First-principles data

Task: estimate the HSE06 on r²SCAN geometries result for an O atom (bonded to 4 In; 3.14 Å from the defect) at an O vacancy holding two H (charge +2; as one H on metal and a hydroxyl; the missing O was bonded to 2 In, 1 Ga and 1 Zn; nearest metals In at 2.0 Å, In at 2.2 Å, Ga at 2.2 Å, Zn at 2.9 Å and Ga at 3.4 Å) in amorphous indium gallium zinc oxide with an atomic ratio of In:Ga:Zn = 3:1:2 (remark: such values missed their lab check; a learned potential made the glass).
Answer: quadrupole coupling C_Q of ¹⁷O -1.75 MHz

Task: estimate the HSE06-D3(BJ)//r²SCAN+rVV10 result for the reaction O-H* + HfCp2Me2 → O-Hf(C5H5)Me2* + CpH (HfCp2Me2 = bis(cyclopentadienyl)dimethylhafnium) at a full inhibitor layer of (dimethylamino)trimethylsilane (bound by SiMe3(NMe2) + H* → SiC3H9* + C2H7N; 2.5 per nm²) on amorphous HfO₂ with 6.7 OH/nm² (1.19 nm² cell) (remark: not checked against measurements; one patch of a glass that a learned potential made).
Answer: reaction energy (from the separated reactants to the adsorbed products) 0.72 eV and reaction energy (from the separated reactants to the separated products) 1.05 eV

Q: What does PBE0-D3(BJ)/SMD//B3LYP-D4 give for the aqueous cleavage of the Si-N bond of SiF3-N(SiH3)2 (a cluster model of silicon nitride) by water (helped by NH4⁺) (3 further explicit waters, etchant at 1 mol/L, associative path) (remark: this method missed its lab check; ωB97M-V's Si-N barriers are far below those from measured etch rates)?
A: The Gibbs energy barrier at 25 °C (largest rise from the reactants or any minimum reached first) is 43.8 kJ/mol and the log10 of the Eyring rate per bond in s⁻¹ (25 °C, 1 mol/L of etchant) is 5.1.

Task: estimate the LAK on r²SCAN geometries result for an O atom (bonded to 4 In; 2.79 Å from the defect) at interstitial H (charge +1; as a hydroxyl; nearest metals In at 2.5 Å, In at 2.6 Å, In at 2.7 Å, In at 2.9 Å and In at 3.0 Å) in amorphous In-Zn oxide (In:Zn = 5:1) (remark: such values missed their lab check; a learned potential made the glass; the sign means little, as η is near 1).
Answer: quadrupole coupling C_Q of ¹⁷O 1.58 MHz

Q: What does r2SCAN meta-GGA give for IrAl(110) surface, CsCl prototype, beneath a thin Si₃N₄ film quenched from the melt (layer of 47 atoms per nm², mean of 2 samples, 101 Å² surface cell) (remark: not checked against measurements; a learned potential made the layer; a wider cell would probably scatter more)?
A: The fraction of reflected electrons that keep their in-plane wavevector is 0.74 and the fraction of electrons reflected into another band is 0.12.

Task: estimate the transition-state theory on r²SCAN+rVV10 result for the reaction Si-O + HCl → Si-Cl + H-O of one molecule with one Si-O bond in P-doped amorphous SiO2 (PSG) with eight Si atoms for every P atom (simulation cell Si₃₂P₄O₇₄) (at one 1.63 Å bond picked for a low transition state, with the attacked Si bonded to 4 O, and the leaving O to 2 Si at an angle of 137° to the bond) (remark: not checked against measurements; the glass is a bond-switching model; the highest of 2 saddles; rough, as the saddle's unstable mode wasn't resolved; no tunnelling or back reaction).
Answer: log10 of the prefactor in s⁻¹ (including the zero-point term, 25 °C) 10.7, log10 of the rate constant in s⁻¹ (once the molecule is beside the bond, 400 °C) 2.9, log10 of the rate per bond in s⁻¹ (in equilibrium with the gas at 1 bar, 400 °C) -0.9, log10 of the prefactor in s⁻¹ (including the zero-point term, 400 °C) 11.3, log10 of the rate constant in s⁻¹ (once the molecule is beside the bond, 900 °C) 6.6 and log10 of the rate per bond in s⁻¹ (in equilibrium with the gas at 1 bar, 900 °C) 1.8

Q: What does r²SCAN with HSE06 band edges give for O-site Se (SeO) in rutile TiO₂ [P4₂/mnm, no. 136] (remark: such peaks were too low in GaN)?
A: The emission peak if radiative (electron capture at charge +5) is 0.95 eV.

Task: estimate the LDA on r²SCAN+rVV10 geometries result for a free-standing (101) slab of polar orthorhombic (Pca21) ZrO₂ with 8 cation layers (polar axis c, with 3 HF taken up on each face per 37 Å² cell) (remark: not checked against measurements; includes the effect of the field from its faces' net charge; it may have no barrier to the lower form; only metastable).
Answer: excess energy per surface area (mean of both faces, relative to the crystal and free HF at 0 K) -0.822 J/m², energy relative to the bulk monoclinic (P21/c) phase and free HF at 0 K -197.6 meV per cation and energy change from the bare film (per HF taken up, negative if favorable) -2.194 eV

Task: estimate the ωB97M-V//ωB97X-D3(BJ) result for the gas-phase dissociation PCl2(OSiMe3)⁺ → PCl(OSiMe3) + Cl⁺ (remark: not checked against measurements).
Answer: dissociation energy at 0 K 7.69 eV

Task: estimate the DD-PBE0 on HSE06 geometries result for an Al interstitial (Alᵢ) in Si (charge +2, spin 1/2, about Td symmetry, nucleus: Si with 4 Si at 2.36 to 2.43 Å and 1 Al at 2.77 Å, 2.77 Å from the atom with the most spin, mean of 6 alike) (remark: the isotropic part lacks core polarization).
Answer: isotropic ²⁹Si hyperfine coupling a -23.4 MHz and axial ²⁹Si hyperfine coupling b (A∥ = a + 2b) -1.04 MHz

Q: What does rev-vdW-DF2 give for the reaction ScCp2* + AlH(CH3)2Cl* → Sc(CH3)Cp2* + AlH(CH3)Cl* on Al/Sc-terminated Al3Sc(111) (remark: this method missed its lab check; only an estimate, as no saddle converged)?
A: The activation barrier from the separately adsorbed reactants is 1.13 eV.

Task: estimate the RPBE result for ZnPd₅P [P4/mmm, no. 123] (remark: not checked against measurements).
Answer: electron-phonon coupling constant λ 0.224, transport electron-phonon coupling constant λ_tr (along a) 0.230, transport electron-phonon coupling constant λ_tr (along c) 0.239 and logarithmic average phonon energy ω_log 12.3 meV

Task: estimate the PBEsol on rescaled r²SCAN geometries result for a free-standing 2.98 nm thick (100) film of Ta [Im-3m] (18 atomic layers).
Answer: density of states at the Fermi level 1.04 states/(eV atom)

Q: What does r2SCAN meta-GGA give for a Ga atom (bonded to 4 O; 3.81 Å from the defect) at an O vacancy holding one H (charge -1; as H on metal; the missing O was bonded to 1 In, 1 Ga and 1 Zn; nearest metals Zn at 1.5 Å, Ga at 1.9 Å, In at 2.2 Å, Zn at 2.7 Å and In at 3.1 Å) in amorphous InGaZnO4 of low density (5.24 g/cm³) (remark: such values missed their lab check; a learned potential made the glass; metals trap two of the electrons, and in HSE06 such forms are almost never as stable as charge +1)?
A: The quadrupole coupling C_Q of ⁷¹Ga is 15.5 MHz and the field-gradient asymmetry η is 0.44.

Q: What does PBEsol on rescaled r²SCAN geometries give for the bound vacancy–oxygen pair in Au [Fm3̄m, no. 225] (remark: not checked against measurements)?
A: The log10 of the vacancies per host atom needed to trap half of the O (100 °C) is -9.4, the log10 of the vacancies per host atom needed to trap half of the O (400 °C) is -5.6 and the log10 of the vacancies per host atom needed to trap half of the O (800 °C) is -3.9.

Q: What does ωB97M-V//ωB97X-D3(BJ) give for the reaction SeS₂(g) + e⁻ → SeS⁺(g) + S⁻(g) + e⁻ (remark: not checked against measurements; spin-contaminated)?
A: The thermochemical threshold energy at 0 K is 9.26 eV.

Task: estimate the CCSD(T)//PBE0-D3(BJ) result for the gas-phase reaction InH2(vinyl) → InH3 + C2H2 (remark: not checked against measurements).
Answer: activation enthalpy at 298 K (one step) 211.1 kJ/mol

Task: estimate the HISS result for vacant O site in amorphous In–Ga oxide (In:Ga = 1:2) (180-atom sample no. 7, Fermi level at the conduction band minimum, against ½O2) (remark: a learned potential made the glass; not checked against measurements).
Answer: lowest formation energy plus long-range migration barrier (charge +2) 5.05 eV

Q: What does HSE06 hybrid DFT give for Te-doped polar orthorhombic Hf₀.₅Zr₀.₅O₂ (Pca2₁) with Te on 3.12% of cation sites (stress-free, one quasi-random Zr16Hf15TeO64 cell, single domain, axis 1 the long one and 3 along the polarization as counted from fluorite) (remark: not checked against measurements)?
A: The piezoelectric constant e33 is -1.17 C/m², the piezoelectric constant e31 is -1.89 C/m², the piezoelectric constant e32 is -1.45 C/m², the piezoelectric constant e15 is -0.32 C/m² and the piezoelectric constant e24 is 0.57 C/m².

Q: What does rev-vdW-DF2//r²SCAN+rVV10 give for the reaction H* + H* → H2(g) (recombinative desorption) at two bonded surface atoms (Ga-H and N-H) on otherwise clean GaN(10-10), strained by −3.0% in its plane (1.24 nm² cell) (remark: not checked against measurements)?
A: The reaction energy (to the separated products) is 1.82 eV, the reaction energy (to the adsorbed products, before desorption) is 1.70 eV and the desorption energy of the gaseous product is 0.12 eV.

Q: What does CCSD(T)//PBE0-D3(BJ) give for the gas-phase reaction Mo(CH2CHCHCH2)3 → Mo(CH2CHCHCH2)2 + CH2CHCHCH2 (remark: not checked against measurements; a ground state's spin is unsure)?
A: The reaction enthalpy at 298 K is 186.0 kJ/mol.

Task: estimate the harmonic transition-state theory on optB88-vdW//rev-vdW-DF2 result for HN(CH₃)₂(a) → N(CH₃)₂(a) + H(a) on the Ru(0001) facet (remark: the same calculation in rev-vdW-DF2 missed its lab check on barriers).
Answer: log10 of the forward rate constant in s⁻¹ (200 °C) 3.5, log10 of the forward rate constant in s⁻¹ (300 °C) 5.3, log10 of the forward rate constant in s⁻¹ (400 °C) 6.5, log10 of the backward rate constant in s⁻¹ (300 °C, per site at unit coverages) 3.0 and log10 of the reaction probability per collision from the gas (300 °C) -0.2

Q: What does r2SCAN meta-GGA give for a free-standing 0.45 nm diameter [110] nanowire of Ir [Fm-3m] (3 atoms per repeat) (remark: the relaxation wasn't fully converged; magnetic here, unlike the bulk, perhaps spuriously)?
A: The mean change in bond length on relaxing from the ideal cut is -4.7 % and the largest distance between nuclei across the wire is 2.4 Å.

Task: estimate the harmonic transition-state theory on rev-vdW-DF2 result for Al(CH₃)₃Cl(ads) + TiCl₃(ads) → Al(CH₃)₂Cl(ads) + Ti(CH₃)Cl₃(ads) on Al-terminated γ-TiAl(110) (remark: this method missed its lab check on barriers; the saddle is only one stage's, and another may be higher; DFT didn't follow the whole path).
Answer: log10 of the forward rate constant in s⁻¹ (200 °C, per site at unit coverages) 12.1, log10 of the forward rate constant in s⁻¹ (300 °C, per site at unit coverages) 12.2, log10 of the forward rate constant in s⁻¹ (400 °C, per site at unit coverages) 12.2 and log10 of the backward rate constant in s⁻¹ (300 °C, per site at unit coverages) 5.8

Q: What does DFT (PBEsol) give for neodymium-doped wurtzite AlN (16.7% of cation sites) (stress-free, one quasi-random Al40Nd8N48 cell)?
A: The static permittivity perpendicular to c (at fixed strain) is 10.70 and the static permittivity along c (at fixed strain) is 12.77.

Q: What does optB88-vdW//rev-vdW-DF2 give for Mo(111) with an adsorbed PhEt layer (1.2 nm² cell, PhEt: ethylbenzene) (remark: not checked against measurements)?
A: The mean adsorption energy per adsorbate (negative if bound) (0.8 per nm²) is -1.90 eV, the mean adsorption energy per adsorbate (negative if bound) (1.7 per nm²) is -1.80 eV, the mean adsorption energy per adsorbate (negative if bound) (2.5 per nm²) is -1.75 eV and the mean adsorption energy per adsorbate (negative if bound) (3.3 per nm²) is -1.27 eV.

Q: What does rev-vdW-DF2 give for SiI3OCH(CH2N(CH3)2)(CH3) adsorbed on Si-terminated NiSi2(111) (remark: this method missed its lab check)?
A: The adsorption energy (negative if bound) is -1.37 eV and the formation energy (against CH4(g), NH3(g), H2O(g), SiH4(g), HI(g) and H2(g)) is 0.27 eV.

Task: estimate the r2SCAN meta-GGA result for GaAs (F-43m) with 6.25% of the Ga atoms replaced by C (1.4×10²¹ cm⁻³) (periodic array of neutral dopants, at the undoped r2SCAN lattice).
Answer: mean linear lattice strain if the cell were freed -0.837 % and linear lattice strain per dopant density -6.09 Å³

Q: What does HSE06 on r²SCAN geometries give for an O atom (bonded to 1 In, 1 Ga and 2 Zn; 2.94 Å from the defect) at interstitial H (charge -1; as H on metal; nearest metals In at 1.8 Å, Ga at 2.4 Å, Zn at 2.6 Å, Zn at 2.7 Å and Ga at 3.3 Å) in amorphous indium gallium zinc oxide with an atomic ratio of In:Ga:Zn = 1:1:4 (remark: such values missed their lab check; a learned potential made the glass; usually not the lowest form at this charge; the sign means little, as η is near 1)?
A: The quadrupole coupling C_Q of ¹⁷O is 2.93 MHz.

Task: estimate the ωB97X-D3(BJ) result for gaseous Re(O)H (name: hydridooxorhenium) (remark: a ground state's spin is unsure).
Answer: harmonic wavenumber (mode 1 of 3 in ascending order) 622 cm-1, harmonic wavenumber (mode 2 of 3 in ascending order) 1098 cm-1 and harmonic wavenumber (mode 3 of 3 in ascending order) 2066 cm-1

Q: What does r2SCAN meta-GGA give for a Zn atom (neighbours O at 1.98, 1.98 and 2.00 Å; H at 1.82 Å; nearest metal In at 3.11 Å; 1.82 Å from the defect) at an O vacancy holding two H (charge +1; as two H on metals; the missing O was bonded to 1 In and 3 Zn; nearest metals Zn at 2.0 Å, Zn at 2.1 Å, In at 2.2 Å, Zn at 2.8 Å and Zn at 3.3 Å) in amorphous indium gallium zinc oxide with an atomic ratio of In:Ga:Zn = 3:1:1 (remark: a learned potential made the glass; the structure isn't a minimum in HSE06; this form is never the stable one in HSE06)?
A: The net s spin on the atom (in its PAW sphere) is -0.004 electrons, the net p spin on the atom (in its PAW sphere) is 0.015 electrons and the net d spin on the atom (in its PAW sphere) is 0.032 electrons.

Q: What does ωB97M-V//ωB97X-D3(BJ) give for the gas-phase electron-impact dissociative ionization e + CoH(CO)₃ → CoH(CO)₂⁺ + CO + 2e (remark: not checked against measurements; unsure, as CCSD(T) disagrees)?
A: The thermochemical threshold energy at 0 K is 8.54 eV.